DFT results

When the point defect Cr_Si in 3C-SiC (3C polytype, charge 0, spin 1, about Td symmetry, nucleus: C with 4 Si at 1.89 Å, 3.62 Å from the atom with the most spin, mean of 12 alike) is calculated with r2SCAN on HSE06 geometries, the net spin on the atom (in its Voronoi cell) is 0.000 electrons.